Simulation summary

crystal, symmetry, case, functional, remark, result
orthorhombic ZrTi2GeO8(010), Cmm2, film thickness 9.9 Å, r²SCAN, -, CBM depth below vacuum 5.86 eV
Mo3S2Se4, -, "As substituting for S (site 2 of 2) in a sheet, 16.7% As", GGA-PBEsol, doubtful, IP 5.29 eV